compound	symmetry	functional	heat of formation [eV per atom]	experiment
hexagonal Hg3AsS4Br	P63mc, no. 186	HSE06+D3	-0.29	-
alpha-CaB4O7	-	BEEF-vdW, with its ensemble's spread	-2.60	formation enthalpy = -3488 kJ/mol, or -3.013 eV/atom (298 K)
orthorhombic SbO2	Pna21, no. 33	LDA	-1.66	formation enthalpy = -214 kcal/mol for Sb2O4 (orthorhombic, 298 K)
orthorhombic Ba3Gd2P4S16	Pbcn, no. 60	BLYP	-1.20	-